1. MoPt3 (space group P63/mmc): SevenNet-0 (machine-learned potential) mean atomic volume 15.6 Å³ per atom
2. Bi₃ScS₃Te₃ (space group Pm, #6): r2SCAN+D3(BJ) (remark: doubtful) electron band mass 0.31 m₀
3. SrLa₂AlN (space group P4/mmm, #123): OFR2 formation enthalpy -0.76 eV atom⁻¹
4. CuNbO₃ (space group C2/m, #12), (001) in-plane biaxial strain of +1.6%: PET-OMAD-S+D3(BJ) (machine-learned potential) ΔE vs. the undeformed cell 2.277 meV per atom, average in-plane normal stress (+ tensile, − compressive) 1.618 GPa
5. Ba₂PdCu (space group Amm2, #38): DFT-PBEsol intrinsic resistivity at 300 K 31.2 μΩ·cm
6. NbVN₂ (space group Imm2, #44), under uniaxial strain of -1.2% in the [001] direction: SevenNet-l3i5 (machine-learned potential) mean atomic volume 10.0 Å³ per atom
7. SrCaMg4Si2Sn2 (space group Amm2), on the lattice of SrCaMg4Ga2Sn2: HSE12 density of electronic states g(E) within roughly 0.2 eV on either side of the Fermi level 0.235 states/eV per atom
8. MnFe₂In₃ (space group Cmmm, #65): PBEsol+DMFT largest long-lived d-shell local moment in the paramagnetic state 3.398 Bohr magnetons, instantaneous d-shell moment (maximum over sites) 3.567 Bohr magnetons
9. ordered IrNiGe₀.₅Si₀.₅ (space group P4mm, #99): optB88-vdW (remark: doubtful: it includes the strain energy of another functional's geometry) formation enthalpy -0.26 eV atom⁻¹
10. NbPd (space group P4/nmm): DFT-HSE06 (remark: without LO-TO splitting) highest-frequency Γ mode without LO–TO splitting 239 1/cm
11. HfTa₂WO₁₀ (space group P4mm, #99), [110], [001] shear strain component = +3.6%: DFT-PBEsol ΔE vs. the undeformed cell 0.358 meV per atom, shear stress component 0.511 GPa
12. Nb₂AlC (space group R3̄m, #166), (0001) in-plane biaxial strain of +1.5%: DFT-r2SCAN mean atomic volume 15.1 Å³ per atom